Computed values

interstitial H near the interface of amorphous Al2O3 on amorphous InGaZn4O7, 1.2 Å into the amorphous InGaZn4O7 from interface 1, bonded to 1 O at charge +1, bonded to 1 In at charge -1 / HSE06 hybrid DFT (remark: one site in one model; shallow levels aren't counted; its depth differs with its charge) / stable charge state across the a-InGaZn4O7 band gap 1 e